formula  space group  system  theory  IP [eV]
ordered Mg0.5Cd0.5O(010) surface  #59  t_film = 6.7 Å  r²SCAN+D3(BJ)  5.13